DFT results

Hf2TaZn (space group P4/mmm) by r2SCAN → real part of the dielectric constant at a wavelength of 633 nm 6.3, imaginary part of the relative permittivity at 633 nm 19
UBC (space group Cmcm) by r2SCAN → real part of the dielectric constant at a wavelength of 633 nm -0.63, imaginary part of the relative permittivity at 633 nm 22
Ge2Rh4Si2Zr3 (space group Immm) by r2SCAN → real part of the dielectric constant at a wavelength of 633 nm 7.0, imaginary part of the relative permittivity at 633 nm 23
AlRu2Sc6 (space group Immm) by r2SCAN → real part of the dielectric constant at a wavelength of 633 nm -2.6, imaginary part of the relative permittivity at 633 nm 23
Ge4PtRh (space group C2/c) by r2SCAN → real part of the dielectric constant at a wavelength of 633 nm 6.1, imaginary part of the relative permittivity at 633 nm 23
As2NiRhSr (space group I-4m2) by r2SCAN → real part of the dielectric constant at a wavelength of 633 nm -0.76, imaginary part of the relative permittivity at 633 nm 8.8
Ag2La2Sr (space group Cmcm) by r2SCAN → real part of the dielectric constant at a wavelength of 633 nm -7.8, imaginary part of the relative permittivity at 633 nm 11
HfCu3Zn (space group P21/m) by r2SCAN → real part of the dielectric constant at a wavelength of 633 nm -8.5, imaginary part of the relative permittivity at 633 nm 18
CaPd2GaSi (space group P4/nmm) by r2SCAN → real part of the dielectric constant at a wavelength of 633 nm -14, imaginary part of the relative permittivity at 633 nm 9.5
NiAl (nickel monoaluminide) (space group C2/m) by r2SCAN → real part of the dielectric constant at a wavelength of 633 nm 0.24, imaginary part of the relative permittivity at 633 nm 11
AgCuMg2 (space group Fm-3m) by r2SCAN → real part of the dielectric constant at a wavelength of 633 nm -12, imaginary part of the relative permittivity at 633 nm 24
AgCl8Pb2Sr (space group P2/m) by r²SCAN+rVV10 → real part of the dielectric constant at a wavelength of 633 nm 3.4, imaginary part of the relative permittivity at 633 nm 0.91
Mg5Rh3 (space group Cmmm) by r2SCAN → real part of the dielectric constant at a wavelength of 633 nm -8.9, imaginary part of the relative permittivity at 633 nm 17
IrZn2 (space group Pnma) by r2SCAN → real part of the dielectric constant at a wavelength of 633 nm 6.6, imaginary part of the relative permittivity at 633 nm 21
Mg2NiSi2 (space group C2/m) by r2SCAN → real part of the dielectric constant at a wavelength of 633 nm 5.1, imaginary part of the relative permittivity at 633 nm 15
HfIr9Sc2 (space group P4/mmm) by r2SCAN → real part of the dielectric constant at a wavelength of 633 nm -6.2, imaginary part of the relative permittivity at 633 nm 28